I randomly substituted for Ir in Ir (Fm-3m) (concentration of 5.8 per 100 host sites) was studied in PBEsol, where its minimum interatomic distance r_min for I-I pairs equals 3.09 Å, its minimum interatomic distance r_min for I-Ir pairs equals 2.60 Å and its minimum interatomic distance r_min for Ir-Ir pairs equals 2.62 Å.